We ran DFT-HSE06 on a Ge dangling bond (backed by two Si and one Ge) with N in place of the Ge near the interface of SiO2 on relaxed Si0.5Ge0.5(001) (within Si0.5Ge0.5, 0.5 Å from interface no. 2) (remark: one site in one model) and found that its total spin magnetization in charge state 0 is 0.00 Bohr magnetons, its nearest-neighbor distance of the N atom, to Si, charge state 0 is 1.741 Å and its IAO atomic charge of N for the defect in charge state 0 is -0.97 e.
We ran DD-r2SCAN on vanadium interstitial migration in monoclinic zirconium oxide [No. 14] (path: the lowest for long-range travel along one line, charge +2) (remark: a rival form or path lies close; the supercell may bias an open shell's anisotropy; not checked against measurements) and found that its lowest eigenvalue of the saddle-point elastic dipole tensor relative to the orientation-averaged ground state (positive for lattice expansion) is 2.2 eV, its ΔP_2 (ΔP_1 ≤ ΔP_2 ≤ ΔP_3), principal values of the saddle-point elastic dipole minus the orientation-averaged ground-state dipole, positive = expansive is 7.3 eV and its highest principal value of the activation elastic dipole tensor (saddle point minus orientation-averaged ground state, positive for expansion) is 27.3 eV.
When gaseous VO(OEt)3 (name: triethoxooxovanadium) is calculated with ωB97M-V//ωB97X-D3(BJ) (remark: not checked against measurements), the IE_v is 9.83 eV, the adiabatic ionisation energy is 9.21 eV, the vertical electron affinity is 0.54 eV, the electron affinity E(optimized neutral) − E(optimized anion) is 1.64 eV and the vertical detachment energy of the anion is 2.67 eV.
When atomic B at the stepped Ru(10-15) surface (lowest-energy site at a coverage of 1.0 B/nm²) is calculated with rev-vdW-DF2 (remark: this method missed its lab check on pure metals), the binding energy of B to the surface with respect to gaseous BH3 minus 3/2 H2 (negative when exothermic) is -1.86 eV.
We ran HSE06 on r2SCAN geometries on an O atom (bonded to 3 In and 1 Zn; to 2 In and 1 Zn without the defect; 3.04 Å from the defect) at interstitial H (charge -1; as a hydroxyl; nearest metals Ga at 2.3 Å, In at 2.8 Å, In at 2.8 Å, In at 2.9 Å and Ga at 2.9 Å) in amorphous mixed oxide of indium, gallium and zinc in the atomic proportions 2:3:1 (remark: such values missed their lab check; a learned potential made the glass; metals trap two of the electrons, and in HSE06 such forms are almost never as stable as charge +1; includes a lasting rearrangement of the glass) and found that its C_Q (e²qQ/h) of ¹⁷O is 2.20 MHz.
When P_In point defect close to the Al2O3/InP(001) interface, In-terminated on the InP side (0.9 Å into the InP from interface 1, the upper cation-terminated (001) face of InP against Al2O3, site bonded to 2 O + 2 P) is calculated with DFT-HSE06 (remark: one site in one model; shallow levels aren't counted; includes a wider rearrangement of the stack), the equilibrium charge state with E_F = E_VBM of InP is 2 e and the equilibrium charge state with E_F at the conduction band edge of InP is 0.00 e.
We ran r2SCAN+rVV10 on rev-vdW-DF2 geometries on an ordered monolayer of the silanetriol C12H28O3Si (O-H* + R-Si(OH)3 → O-Si(OH)2R* + H2O, R = dodecyl) on hydroxylated rutile SnO2(110), with 4.7 terminal OH and 4.7 bridging OH per nm² (3.11 molecules per nm², 2 per cell) (remark: this kind of calculation missed its lab check; sensitive to the slab's thickness; such changes were mostly too negative; the silanes aren't cross-linked) and found that its work function change upon coating (vacuum level shift, no band bending) is 0.26 eV.
When one N2 molecule in non-crystalline Zr2Al2O7 (at one cell's bottleneck, in a ring of 1 Al, 3 Zr and 4 O atoms, centred 1.84 Å from the nearest atom of the undisturbed glass, closest contact N to O 2.18 Å, at the transition state) is calculated with r2SCAN+rVV10 (remark: a learned potential made the glass; bonds of the glass change; for the intact gas, which may also react with the glass; the gas is partly an ion, which semilocal DFT favours; the barrier is only a lower bound for its path; a lower path may be missing), the overall charge on the molecule by Bader partitioning is -0.30 e, the separation of the bonded atoms in the molecule is 1.131 Å, the maximum host-atom displacement is 0.76 Å, the strain energy of the glass network is 1.60 eV and the strain energy remaining after removal of the gas is 0.16 eV.
We ran DFT-PBEsol on the band of the antisymmetric N-C stretch of CH3 bonded to N (mixed with the rock of CH3 bonded to N; the lower in wavenumber of 2 such; one mode per cell) at the reacting site before the step O-Hf(C5H5)(NMe2)2* → O-HfH(C5H5)(NMe2)* + MeN=CH2 (earlier: HfCp(NMe2)3 binds at O-H and loses NMe2 as HNMe2) on hydroxylated α-cristobalite SiO2(101) (single silanols, 4.9 OH/nm²) (simulation cell of 1.6 nm²) (remark: not checked against measurements; rough, from few k-points) and found that its IR intensity per cell summed over both in-plane directions is 21 km/mol.
When the Mg_Si-Mg_Si complex in 4H-carborundum [No. 186] (4H, charge state 0, S = 2, Si(h) and Si(k) sites, approx. C1 symmetry) is calculated with DD-PBE0 on HSE06 geometries (remark: such values missed their lab check; a state with opposed spins is lower; the ground state is unsure; not corrected for spin contamination; values under 150 MHz may be the supercell's), the spin-spin contribution to the zero-field splitting D is 483 MHz and the magnitude of the zero-field splitting parameter E (spin-spin contribution only) is 21 MHz.
We ran ωB97M-V/SMD//B3LYP-D4 on the aqueous cleavage of the Si-Cl bond of Si(SiH3)3-Cl (a cluster model of silicon after a halogen's etch) by HO2⁻ (keeping its O-O bond) (extra explicit waters: 3, etchant: 1 M, mechanism: associative) (remark: this method missed its lab check) and found that its ΔG(INT) vs. separated reactants (adduct, 25 °C) is -61.6 kJ/mol.
We ran DFT-PBEsol on Pd at the coincidence interface of Mo(110) with β-Si3N4(0001) (one solute atom per 1.05 nm², matched at 15:2 surface cells, rotated by 19.5°, Si3N4 strained by 3.6% and 1.5%) (remark: not checked against measurements; an idealized interface, with no sites tried inside the Si3N4) and found that its E_seg at the most favorable segregation site, relative to a substitutional site in bulk Mo (negative if bound) is -1.62 eV.
When the aqueous cleavage of the Si-N bond of Si(CH3)2(NH2)-NHSiH3 (a cluster model of SiCN) by two HF (3 further explicit waters, etchant at 1 mol/L, its parts already together, associative path) is calculated with ωB97M-V/SMD//B3LYP-D4 (remark: this method missed its lab check; the change with temperature is unreliable; ωB97M-V's Si-N barriers are far below those from measured etch rates), the ΔG‡(80 °C, largest rise from reactants or any earlier minimum) is 34.4 kJ/mol and the per-bond log10 TST rate (rate in s⁻¹) for 1 M preassociated etchant at T = 80 °C is 7.8.
When polar orthorhombic (Pca21) HfO2 with N on 1.56% of the anion sites and F on 1.56% of the anion sites (zero stress, Hf32O62NF supercell, lowest-energy unconstrained polarization switching path found for 32 formula units) is calculated with DFT-PBEsol (remark: not checked against measurements), the polarization switching barrier is 57.6 meV per formula unit.
When the Si_Y-F_O complex in cubic yttrium(III) oxide [No. 206] (charge 0, C1 symmetry, local vibrational mode: the 2nd highest of 3) is calculated with DFT-r2SCAN (remark: its lab check passed, but had no case like this), the change in harmonic wavenumber when the defect's silicon-28 atom is replaced by silicon-30 is -9.8 cm^-1.
We ran DFT-r2SCAN on an O atom (of a hydroxyl; neighbours Ga at 2.03 Å (which has 5 O), Ga at 2.03 Å (5 O), In at 2.15 Å (6 O); H at 0.971 Å; 0.97 Å from the defect) at an O vacancy holding two H (charge +2; as one H on metal and a hydroxyl; the missing O was bonded to 2 In and 1 Ga; nearest metals Ga at 1.9 Å, In at 2.7 Å, Ga at 3.0 Å, Ga at 3.2 Å and In at 3.4 Å) in amorphous In-Ga mixed oxide with a molar In-to-Ga ratio of 1:2 (remark: such values missed their lab check; a learned potential made the glass) and found that its C_Q (e²qQ/h) of ¹⁷O is -6.37 MHz and its quadrupole asymmetry parameter η is 0.39.